Calculated properties

We ran r2SCAN meta-GGA on Zn₅AuAg (space group P4/mmm) and found that its DOS(EF) (with SOC) is 0.27 per eV per atom.